Computed values

We ran HSE06 + spin-orbit coupling on electrons in Ba2CaIn2O6 (space group I4/mmm) and found that its thermopower at 300 K for a doping level of 1e+18 cm⁻³ is -366 μV K⁻¹, its thermopower at 300 K for a doping level of 1e+19 cm⁻³ is -181 μV K⁻¹ and its thermopower at 300 K for a doping level of 1e+20 cm⁻³ is -58 μV K⁻¹.